Computed values

| Formula | Symmetry | Theory | Remark | E$_f$ [eV atom⁻¹] |
|---|---|---|---|---|
| LaAg$_5$Zn$_7$ | C2 | SG4 | doubtful: it includes the strain energy of another functional's geometry | -0.11 |